{"compound": "alpha-La₂S₃", "experiment": "Debye temperature 317 K (α)", "method": "BEEF-vdW", "longitudinal sound speed [km s⁻¹]": 4.74, "transverse sound velocity [km s⁻¹]": 2.53, "characteristic Debye temperature Θ [K]": 285}